{"formula": "bare W(110)", "case": "reaction HfCl4 → HfCl3* + Cl* at a full inhibitor layer of benzotriazole (bound by benzotriazole → C6H5N3*; 2.0 per nm²), less one molecule per cell,, 1.48 nm² cell, gas at 10 Pa", "xc": "transition-state theory on rev-vdW-DF2//r²SCAN+rVV10", "remark": "not checked against measurements; the product can fall back, so it assumes a further step that takes 1 s; with estimated vibrations", "log10 of the net rate per site in s⁻¹ at 150 °C, for this reaction in the absence of competing ones": -4.9, "log10 of the net rate per site in s⁻¹ at 250 °C, for this reaction in the absence of competing ones": -3.9, "log10 of the net rate per site in s⁻¹ at 350 °C, for this reaction in the absence of competing ones": -3.2}
{"formula": "Cu2O(100) model of the Cu native oxide, with 5.6 bridging OH sites per nm²", "case": "reaction O-[C4H12NSi]* + Hf(NMe2)4 → O-Hf(NMe2)3* + [C4H12NSi]NMe2 (Hf(NMe2)4 = tetrakis(dimethylamido)hafnium) at a full inhibitor layer of bis(dimethylamino)dimethylsilane (bound by SiMe2(NMe2)2 + H* → SiC4H12N* + C2H7N; 1.4 per nm²), less one molecule per cell,, in-plane cell area 1.43 nm², pressure of the gas 10 Pa", "xc": "transition-state theory on rev-vdW-DF2//r²SCAN+rVV10", "remark": "not checked against measurements; with estimated vibrations", "log10 of the net rate per site in s⁻¹ at 150 °C, for this reaction in the absence of competing ones": -13.8, "log10 of the net rate per site in s⁻¹ at 250 °C, for this reaction in the absence of competing ones": -12.2, "log10 of the net rate per site in s⁻¹ at 350 °C, for this reaction in the absence of competing ones": -11.1}
{"formula": "TiN (100), bare", "case": "reaction imidazole → N2C3H3* + H* (by N-H scission, with the H going to the surface's N), in-plane cell area 1.16 nm², pressure of the gas 10 Pa", "xc": "transition-state theory on r²SCAN+rVV10", "remark": "this method missed its lab check on sticking probabilities; its electronic state is in doubt; the product can fall back, so it assumes a further step that takes 1 s; with estimated vibrations", "log10 of the net rate per site in s⁻¹ at 150 °C, for this reaction in the absence of competing ones": -3.9, "log10 of the net rate per site in s⁻¹ at 250 °C, for this reaction in the absence of competing ones": -5.4, "log10 of the net rate per site in s⁻¹ at 350 °C, for this reaction in the absence of competing ones": -6.6, "log10 of the net rate per site in s⁻¹ at 450 °C, for this reaction in the absence of competing ones": -7.5}
{"formula": "amorphous Si3N4 with 4.3 NH2 and 4.3 NH per nm²", "case": "reaction [C5H9O2]* + Ru(EtCp)2 → EtCp* + [C5H9O2]Ru(EtCp) (Ru(EtCp)2 = bis(ethylcyclopentadienyl)ruthenium) at a full inhibitor layer of pivalic acid (bound by tBuCOOH + NH2* → C5H9O2* + NH3; 3.4 per nm²), 1.16 nm² cell, gas at 10 Pa", "xc": "transition-state theory on ωB97M-V//r²SCAN+rVV10", "remark": "not checked against measurements; from a constrained structure, not a true saddle; its edge-sharing tetrahedra may be unusually reactive; one patch of a glass that a learned potential made; other bonds change too; the final products' energy is unknown; the slab has a lower form; with estimated vibrations", "log10 of the net rate per site in s⁻¹ at 150 °C, for this reaction in the absence of competing ones": -105.3, "log10 of the net rate per site in s⁻¹ at 250 °C, for this reaction in the absence of competing ones": -85.5, "log10 of the net rate per site in s⁻¹ at 350 °C, for this reaction in the absence of competing ones": -72.0}
{"formula": "Cu(111) (clean surface)", "case": "reaction Si(nPr)Cl3 → Si(nPr)Cl2* + Cl* (Si(nPr)Cl3 = trichloro(propyl)silane), in-plane cell area 0.88 nm², pressure of the gas 10 Pa", "xc": "transition-state theory on optB88-vdW//r²SCAN+rVV10", "remark": "r2SCAN+rVV10 missed its lab check on sticking probabilities; the product can fall back, so it assumes a further step that takes 1 s", "log10 of the net rate per site in s⁻¹ at 150 °C, for this reaction in the absence of competing ones": -3.9, "log10 of the net rate per site in s⁻¹ at 250 °C, for this reaction in the absence of competing ones": -3.3, "log10 of the net rate per site in s⁻¹ at 350 °C, for this reaction in the absence of competing ones": -4.0, "log10 of the net rate per site in s⁻¹ at 450 °C, for this reaction in the absence of competing ones": -5.2}
{"formula": "amorphous HfO2 with 6.7×10¹⁴ OH/cm²", "case": "reaction O-H* + HfI4 → O-HfI3* + HI at a full inhibitor layer of butanethiol (bound by BuSH + OH* → C4H9S* + H2O; 3.3 per nm²), less one molecule per cell,, in-plane cell area 1.19 nm², pressure of the gas 10 Pa", "xc": "transition-state theory on ωB97M-V//r²SCAN+rVV10", "remark": "not checked against measurements; an unconfirmed saddle; one patch of a glass that a learned potential made; the separated products may be too high; with estimated vibrations", "log10 of the net rate per site in s⁻¹ at 150 °C, for this reaction in the absence of competing ones": 2.6, "log10 of the net rate per site in s⁻¹ at 250 °C, for this reaction in the absence of competing ones": 3.9, "log10 of the net rate per site in s⁻¹ at 350 °C, for this reaction in the absence of competing ones": 3.9}
{"formula": "bare Ru(0001)", "case": "reaction TaCl5 → TaCl4* + Cl*, 1.01 nm² cell, gas at 10 Pa", "xc": "transition-state theory on r²SCAN+rVV10", "remark": "this method missed its lab check on sticking probabilities", "log10 of the net rate per site in s⁻¹ at 150 °C, for this reaction in the absence of competing ones": 4.1, "log10 of the net rate per site in s⁻¹ at 250 °C, for this reaction in the absence of competing ones": 4.1, "log10 of the net rate per site in s⁻¹ at 350 °C, for this reaction in the absence of competing ones": 4.0, "log10 of the net rate per site in s⁻¹ at 450 °C, for this reaction in the absence of competing ones": 4.0}
{"formula": "amorphous Al2O3 with 7.2 F per nm²", "case": "reaction F* + MoOCl4 → MoOFCl4* (bound by one of its O in the place of that F), 1.11 nm² cell, gas at 10 Pa", "xc": "transition-state theory on ωB97M-V//r²SCAN+rVV10", "remark": "r2SCAN+rVV10 missed its lab check on sticking probabilities; includes a rearrangement of the surface; one patch of a glass that a learned potential made; the product can fall back, so it assumes a further step that takes 1 s; the slab has a lower form; with estimated vibrations", "log10 of the net rate per site in s⁻¹ at 150 °C, for this reaction in the absence of competing ones": -11.5, "log10 of the net rate per site in s⁻¹ at 250 °C, for this reaction in the absence of competing ones": -11.0, "log10 of the net rate per site in s⁻¹ at 350 °C, for this reaction in the absence of competing ones": -11.5, "log10 of the net rate per site in s⁻¹ at 450 °C, for this reaction in the absence of competing ones": -12.0}
{"formula": "amorphous SiO2 with 4.1×10¹⁴ OH/cm²", "case": "reaction O-H* + HfCp2Cl2 → O-Hf(C5H5)Cl2* + CpH (HfCp2Cl2 = dichlorobis(cyclopentadienyl)hafnium), in-plane cell area 1.45 nm², pressure of the gas 10 Pa", "xc": "transition-state theory on optB88-vdW//r²SCAN+rVV10", "remark": "r2SCAN+rVV10 missed its lab check on sticking probabilities; a higher saddle may lie on the way; includes a surface proton's move; one patch of a glass that a learned potential made; the adsorbed and transition states count from slightly different forms of the surface; the slab has a lower form; with estimated vibrations", "log10 of the net rate per site in s⁻¹ at 150 °C, for this reaction in the absence of competing ones": -4.7, "log10 of the net rate per site in s⁻¹ at 250 °C, for this reaction in the absence of competing ones": -2.1, "log10 of the net rate per site in s⁻¹ at 350 °C, for this reaction in the absence of competing ones": -2.1, "log10 of the net rate per site in s⁻¹ at 450 °C, for this reaction in the absence of competing ones": -2.2}
{"formula": "Si(100) (2×1) reconstructed surface with every dimer atom capped by one H", "case": "reaction Si-H* + Ru(dmpd)2 → Si-Ru(dmpd)* + Hdmpd (with further changes of bonds; Ru(dmpd)2 = bis(2,4-dimethylpentadienyl)ruthenium), in-plane cell area 1.18 nm², pressure of the gas 10 Pa", "xc": "transition-state theory on rev-vdW-DF2//r²SCAN+rVV10", "remark": "this method missed its lab check on sticking probabilities; a lower path may exist; crowded by its periodic images; other bonds change too; the saddle may be that of another motion; with estimated vibrations", "log10 of the net rate per site in s⁻¹ at 150 °C, for this reaction in the absence of competing ones": -13.1, "log10 of the net rate per site in s⁻¹ at 250 °C, for this reaction in the absence of competing ones": -11.3, "log10 of the net rate per site in s⁻¹ at 350 °C, for this reaction in the absence of competing ones": -10.1, "log10 of the net rate per site in s⁻¹ at 450 °C, for this reaction in the absence of competing ones": -9.2}
{"formula": "Mo(110) (clean surface)", "case": "reaction MoO2(acac)2 → C10H13MoO6* + H* (by C-H scission; MoO2(acac)2 = bis(acetylacetonato)dioxomolybdenum) at a full inhibitor layer of acetylacetone (enol) (bound by Hacac → C5H7O2* + ½ H2; 3.3 per nm²), less one molecule per cell,, in-plane cell area 1.54 nm², pressure of the gas 10 Pa", "xc": "transition-state theory on rev-vdW-DF2//r²SCAN+rVV10", "remark": "not checked against measurements; assumes that the H is carried off; the inhibitors move aside, over an unknown barrier; with estimated vibrations", "log10 of the net rate per site in s⁻¹ at 150 °C, for this reaction in the absence of competing ones": 4.1, "log10 of the net rate per site in s⁻¹ at 250 °C, for this reaction in the absence of competing ones": 4.1, "log10 of the net rate per site in s⁻¹ at 350 °C, for this reaction in the absence of competing ones": 4.1}
{"formula": "wurtzite CoO(0001) with 5.7 bridging OH per nm² (a model of cobalt's native oxide), carrying the product of MoCl5 → MoCl4* + Cl*", "case": "reaction MoCl4* + H2 → MoHCl3* + HCl, 1.40 nm² cell, gas at 10 Pa", "xc": "transition-state theory on rev-vdW-DF2//r²SCAN+rVV10", "remark": "not checked against measurements; a lower path may exist; a spin crossing wasn't calculated; other bonds change too; the precursor's own reaction is doubtful; this method nearly closes the oxide's gap", "log10 of the net rate per site in s⁻¹ at 150 °C, for this reaction in the absence of competing ones": -10.4, "log10 of the net rate per site in s⁻¹ at 250 °C, for this reaction in the absence of competing ones": -7.4, "log10 of the net rate per site in s⁻¹ at 350 °C, for this reaction in the absence of competing ones": -5.4, "log10 of the net rate per site in s⁻¹ at 450 °C, for this reaction in the absence of competing ones": -4.0}